Simulation summary

CaOF in C2/m, #12 / vdW-DF-cx / calculated widest gap near the Fermi level: 3.711 eV / calculated gap between filled and empty levels: 3.711 eV
GaAlPSb in Cm, #8 / HSE06 / mean electron mass: 0.23 m_e
SeS in P2_12_12_1, #19, Sb incorporated on the S sublattice (SbS) (site 2 of 2), 1 in 16 / MACE-MPA-0+D3(BJ) (machine-learned potential) (remark: doubtful: it relaxed to a cell whose proportions differ from the given one's by over 8%) / substitution energy: 0.19 eV
SrAu2AgZn2 (11-20) surface in P-3m1, #164, 6.7 Å film / optPBE-vdW (remark: doubtful) / density of states within about 0.2 eV of the Fermi level: 0.259 states/eV per atom
Al4CO4 in Cmc2_1, #36, Pb incorporated on the Al sublattice (PbAl) (site 3 of 3), 12.5% Pb / optB88-vdW / net spin moment of the cell: 1 μB / largest spin moment on one atom: 0.267 μB
BiSb2GaTe6 in P1, As substituting for Te (site 2 of 6), 1 in 18 / HSE06 (remark: doubtful: it includes the strain energy of another functional's geometry) / substitution energy: 0.41 eV
HoOH in F-43m, N substituting for O, 25% N / PBEsol+U / net spin moment of the cell: 15 μB / largest spin moment on one atom: 3.918 μB
IrZn8 in I4/mmm, (100) surface, 12.2 Å film / r2SCAN (remark: doubtful) / density of states within about 0.2 eV of the Fermi level: 0.328 states/eV per atom
Ba3Au4 in R-3, Cu substituting for Au (site 1 of 3), 1 in 16 / r2SCAN+SOC (remark: doubtful: it includes the strain energy of another functional's geometry) / substitution energy: 1.43 eV
PbZrO3 in R3c, #161 / PBEsol (remark: doubtful: two programs disagree under PBEsol) / bulk modulus: 113 GPa; vs expt.: PbZrO3 (orthorhombic perovskite, Pbam): bulk modulus 154 GPa
Ru2CoNi3Al6 in P3m1, #156, neutral Al-on-Ni antisite defect (AlNi) (site 1 of 3), 36-atom cell, from the pure elements / PBEsol / defect formation energy: 1.24 eV
La6NO5 in C2/m, #12, neutral vacancy on the O sublattice (VO) (site 1 of 3), 36-atom cell, from the pure elements / r2SCAN / defect formation energy: 6.88 eV
NbAu in Cmme / PBEsol / density of states within about 0.4 eV of the Fermi level: 0.614 states/eV per atom
Ge2SbSe3 in P2_1/m, #11, 2D slab, 2 layers / rVV10 (remark: doubtful) / work function: 5.22 eV
HfFe4Al in F-43m, #216 / MN15-L / density of states within about 0.4 eV of the Fermi level: 0.766 states/eV per atom / spin polarisation near the Fermi level: -46.59 % / largest spin moment on one atom: 2.607 μB
Zn2SiO5 in Imm2, #44, Ga incorporated on the Si sublattice (GaSi), 1 in 4 / PBEsol / net spin moment of the cell: 1 μB / largest spin moment on one atom: 0.172 μB
Pt2Se3S in P-3m1 / rev-vdW-DF2 / density of states within about 0.4 eV of the Fermi level: 0.258 states/eV per atom / energy of mixing from PtS2 and PtSe2 in the P-3m1 structure: 5.941 meV/atom
Fe2Ge in I4/mmm, #139 / PBEsol+DMFT / largest lasting moment of a d shell in the paramagnet: 1.722 μB / largest instantaneous moment of a d shell: 2.284 μB / mass enhancement of the quasiparticles: 4.301
HgZnSeTe in P3m1 / r2SCAN / lattice constant a: 4.323 Å / lattice constant c: 14.35 Å
SrCa2Zn2Ga2 in R-3m, (11-20) surface, 4.5 Å film / PBEsol (remark: doubtful) / density of states within about 0.2 eV of the Fermi level: 0.601 states/eV per atom
Mg3SnSe4 (100) surface in I-42m, #121, 15.4 Å film / HSEsol / ionization energy: 5.72 eV
La4Ti3O12 in R-3, Mn substituting for Ti (site 2 of 2), 1 in 6 / r2SCAN+rVV10 (remark: doubtful: differences from other cells or methods may come from unequal k-meshes, smearings or other settings) / largest spin moment on one atom: 2.543 μB
CaHgO2 (11-20) surface in P6_3/mmc, #194, 8.9 Å film / r2SCAN / ionization energy: 4.82 eV
Fe2Co (110) surface in I4/mmm, #139, 4.0 Å film / HSE06 / calculated band gap: 0.00 eV
ZrRh6Ge4 in P-6m2, #187, neutral C at an interstitial site (C_i), 33-atom cell, from the pure elements / SCAN (remark: doubtful: it includes the strain energy of another functional's geometry) / defect formation energy: 2.04 eV
La6In2Sb, (10-10) film, about 8 Å thick (on the ordered crystal's own axes), with Al for the outermost In / AM05 / density of states within about 0.2 eV of the Fermi level: 1.583 states/eV per atom
Hf2PtAl2 in P4/mbm, #127 / optB88-vdW / density of states within about 0.4 eV of the Fermi level: 0.408 states/eV per atom
Fe5PtPdNi3 in Amm2, #38 / PET-OMat-S (machine-learned potential) / shear modulus (Hill average): 84.04 GPa / Young's modulus (Hill average): 214.1 GPa / Poisson's ratio (Hill average): 0.274 / longitudinal speed of sound in a polycrystal: 5.140 km/s / transverse speed of sound in a polycrystal: 2.867 km/s / elastic Debye temperature: 411.8 K
VPt3Te8 in P-3m1, #164, neutral vacancy on the Te sublattice (v_Te) (site 1 of 4), 36-atom cell / r2SCAN+D3(BJ) / density of states within about 0.4 eV of the Fermi level: 0.406 states/eV per atom / spin polarisation near the Fermi level: 36.56 % / net spin moment of the cell: 6.16 μB / largest spin moment on one atom: 2.243 μB
Ru3CuAl4 in P4/mmm, #123, Zn incorporated on the Al sublattice (ZnAl), 6.25% Zn / r2SCAN / density of states within about 0.4 eV of the Fermi level: 0.421 states/eV per atom
Ba4AgAuO4F2 in C2/m, #12 / SevenNet-0+D3(BJ) (machine-learned potential) / bulk modulus: 47 GPa
MoGaO4 in I4_1/a, #88 / r2SCAN / energy of formation: -2.01 eV/atom